Computed values

At the r2SCAN+SOC level, electron transport in B20 PtAl (remark: The undoped crystal's own electrons and holes change the coefficient by 10 μV/K or more up to 10²¹ per cm³ at 300 K, up to 10²¹ at 600 K and up to 10²¹ at 900 K, and the second set's often at heavier doping and lower temperature too. Those values, of which some even have their sign reversed, hang on the overlap, and on giving electrons and holes the same relaxation time. HSE06 gives these bands no gap) shows a Seebeck coefficient α for a doping density of 1e+18/cm³ at 900 K of 40 μV/K, a Seebeck coefficient α for a doping density of 1e+19/cm³ at 900 K of 40 μV/K, a Seebeck coefficient α for a doping density of 1e+20/cm³ at 900 K of 38 μV/K and a Seebeck coefficient α for a doping density of 1e+21/cm³ at 900 K of 8 μV/K.